Simulation summary

WTi$_{5}$N$_{3}$ in P3m1, in the WMo$_{5}$N$_{3}$ lattice
functional: HSE
D(E) averaged from about 0.2 eV below to about 0.2 eV above E$_{F}$: 0.570 states/eV per atom